LDA on r2SCAN+rVV10 geometries predicts that a free-standing HfO2 slab (parent phase: tetragonal P42/nmc, orientation: (101), cation layers: 5) (each surface loses 1 O per 45 Å² cell and gains 2 F per O lost, hkl referred to a 3.6 × 3.6 × 5.2 Å cell) (remark: not checked against measurements) has an energy of the uncleaved crystal above the bulk monoclinic phase (space group P21/c) of 114.6 meV per cation.
LDA on r2SCAN+rVV10 geometries predicts that a free-standing (100) slab of antipolar orthorhombic (Pbca) ZrO2 with 3 cation layers (indices defined for lattice constants 10.1, 5.3, 5.1 Å, nothing adsorbed) (remark: not checked against measurements) has an energy of the uncleaved crystal above the bulk monoclinic phase (space group P21/c) of 26.4 meV per cation.
r2SCAN+rVV10 gives a polar o-phase (Pca21) Hf0.5Zr0.5O2 (110) film with 3 layers of metal ions and vacuum on both sides (spontaneous polarization along c, Hf/Zr/Hf/Zr plane sequence, bare slab) (remark: not checked against measurements) an energy of the uncleaved crystal above the bulk monoclinic phase (space group P21/c) of 39.3 meV per cation.